Calculated properties

compound & symmetry & case & functional & result \\
\hline
orthorhombic Pd$_{4}$Au & Immm & - & HSE06 & ΔE$_{f}$ -0.05 eV atom⁻¹ \\
tetragonal Ga$_{2}$AlBN$_{4}$ & P$\bar{4}$2m & +0.75% biaxial strain in the (001) plane & PBEsol & lowest zone-centre optic mode frequency (negative when imaginary) 198.1 cm^-1; average lattice thermal conductivity at 300 K 77.53 W/mK; phonon thermal conductivity κ$_{ph}$ in the plane normal to c at 300 K 83.96 W/mK; κ$_{L}$ along the c axis at 300 K 64.67 W/mK; Tr(κ$_{L}$)/3 at 300 K with zero isotopic mass variance 83.86 W/mK \\